Simulation summary

crystal	space group	system	theory	remark	result
TiMoSeTe3	P3m1	V_Se× defect, cell size N_atoms = 24	rev-vdW-DF2	-	calculated HOMO-LUMO energy gap ΔE_HL 0.062 eV
In2GaAsSb2	P3m1	-	HSE06	-	calculated HOMO-LUMO energy gap ΔE_HL 0.105 eV
W2Mo2Se7Te	Cm	neutral Mo-on-Se antisite (site 1 of 7), 24-atom cell	LDA	-	calculated HOMO-LUMO energy gap ΔE_HL 0.000 eV
Ge3Si3N8	Imm2	V_Si× defect (4-fold site), cell size N_atoms = 28	PBE	-	calculated HOMO-LUMO energy gap ΔE_HL 0.000 eV
MgZn2O3	Cmc21	N substituting for O (next to 2 Mg and 2 Zn), 5.56% N	HSE06@PBE	-	calculated HOMO-LUMO energy gap ΔE_HL 1.414 eV; total spin moment m_s of the cell 1 Bohr magnetons; maximum local spin moment 0.228 Bohr magnetons
CdCr2S4	I41/amd	Fe_Cd defect, 1 in every 4 substituted	LDA	doubtful: the moment doesn't fit the electron count, so bands are partly filled on this k-mesh	calculated HOMO-LUMO energy gap ΔE_HL 0.000 eV
AlB2P3	P3m1	Pb_Al defect, 1 in every 4 substituted	PBE0	doubtful: the step to a band edge, which was taken from another method's bands, may not hold here	calculated HOMO-LUMO energy gap ΔE_HL 0.000 eV
rock-salt SrS	Fm-3m	N_S defect, 1 in every 16 substituted	HSE06	-	calculated HOMO-LUMO energy gap ΔE_HL 2.065 eV; total spin moment m_s of the cell 1 Bohr magnetons; maximum local spin moment 0.556 Bohr magnetons
Ge2STe	Pm	-	rev-vdW-DF2	-	calculated HOMO-LUMO energy gap ΔE_HL 0.170 eV
In3GaAlN5	R3m	-	PBEsol+D3(BJ)	-	calculated HOMO-LUMO energy gap ΔE_HL 0.098 eV
Sn4S3Se5	Pm	As_S defect (site 1 of 3), 1 in every 6 substituted	PBE+D3(BJ)	-	calculated HOMO-LUMO energy gap ΔE_HL 0.000 eV
chalcopyrite CuGaSe2	I-42d	Pt_Cu defect, +0.75% biaxial strain in the (001) plane, 1/8 doping	LDA	-	calculated HOMO-LUMO energy gap ΔE_HL 0.000 eV
Sc4AlN5	R-3m	Hg substituting for Al, 1 in 4	PBE	-	calculated HOMO-LUMO energy gap ΔE_HL 0.000 eV
Ge4SSe3	Pm	Sb_Ge defect (site 1 of 4), 25% Sb-doped	SCAN	-	calculated HOMO-LUMO energy gap ΔE_HL 0.000 eV
In5As4Sb	Cm	Sb_i× defect, cell size N_atoms = 30	PBEsol	-	calculated HOMO-LUMO energy gap ΔE_HL 0.000 eV
CaF2	Fm-3m	F_i× defect, cell size N_atoms = 24	PBEsol0	-	calculated HOMO-LUMO energy gap ΔE_HL 0.000 eV; total spin moment m_s of the cell 1 Bohr magnetons; maximum local spin moment 0.520 Bohr magnetons
NaSrIn3P4	P-43m	In_Na× defect, cell size N_atoms = 36	PBE	-	calculated HOMO-LUMO energy gap ΔE_HL 0.000 eV
In2PAs	Pmn21	Se_As defect, 1 in every 8 substituted	LDA	-	calculated HOMO-LUMO energy gap ΔE_HL 0.000 eV
Li3PSeS3	Cm	Cl_Se defect, 1 in every 8 substituted	HSE06	-	calculated HOMO-LUMO energy gap ΔE_HL 1.774 eV; total spin moment m_s of the cell 1 Bohr magnetons; maximum local spin moment 0.285 Bohr magnetons
In7P2As5	R3m	Ge_As defect (site 2 of 5), 20% Ge-doped	LDA	-	calculated HOMO-LUMO energy gap ΔE_HL 0.000 eV
Cd2HgSeTe2	P3m1	As_Te defect (next to 3 Cd and 1 Hg), 12.5% As-doped	PBE+D3	-	calculated HOMO-LUMO energy gap ΔE_HL 0.000 eV
MoP2	P63/mmc	Nb_Mo defect, 1 in every 8 substituted	PBEsol	-	calculated HOMO-LUMO energy gap ΔE_HL 0.000 eV
Sn3GeTe4	Cm	(10-10) biaxial strain ε = +1.2% (a {211} plane of the underlying cubic structure)	PBEsol	-	calculated HOMO-LUMO energy gap ΔE_HL 0.024 eV
InGaSeTe	P-6m2	Si_Ga defect, 25% Si-doped	LDA	-	calculated HOMO-LUMO energy gap ΔE_HL 0.000 eV
ZrTiS3Se	P3m1	Sb substituting for S (site 3 of 3), 1 in 12	HSEsol	doubtful: the step to a band edge, which was taken from another method's bands, may not hold here	calculated HOMO-LUMO energy gap ΔE_HL 0.000 eV
Si2GeSn	P3m1	V_Si× defect (next to 1 Ge and 3 Sn), cell size N_atoms = 36	HSE06	-	calculated HOMO-LUMO energy gap ΔE_HL 0.000 eV; maximum local spin moment 0.002 Bohr magnetons
HgAl2S4	I41/amd	Tl_Hg defect, 1 in every 4 substituted	HSE06	-	calculated HOMO-LUMO energy gap ΔE_HL 0.000 eV
Ge5Si3	P3m1	-	PBEsol	-	calculated HOMO-LUMO energy gap ΔE_HL 0.108 eV
BiSb3Se6	Cm	Bi_Se× defect (site 6 of 6), cell size N_atoms = 30	PBE+D3(BJ)	-	calculated HOMO-LUMO energy gap ΔE_HL 0.000 eV
ZrSi5N8	I-4	V_Si× defect (site 1 of 2), cell size N_atoms = 28	HSE06@PBE	-	calculated HOMO-LUMO energy gap ΔE_HL 1.431 eV
InGa2AlAs4	P3m1	-	PBEsol	-	calculated HOMO-LUMO energy gap ΔE_HL 0.000 eV
Si	Ia-3	O_i× defect, cell size N_atoms = 32	mBJ	-	calculated HOMO-LUMO energy gap ΔE_HL 0.124 eV